DFT results

crystal & symmetry & functional & remark & highest-frequency Γ mode without LO–TO splitting [1/cm] \\
\hline
cesium tetrafluoroaluminate (CsAlF$_4$) & No. 123 & r2SCAN meta-GGA & without LO-TO splitting & 694 \\